DFT results

| compound | space group | method | theoretical density [g/cm^3] | energy relative to competing phases [meV/atom] | crystal binding energy relative to isolated atoms [eV/atom] |
|---|---|---|---|---|---|
| calcium thioaluminate (CaAl2S4) | I422, no. 97 | r2SCAN meta-GGA | 2.39 | 41 | 4.61 |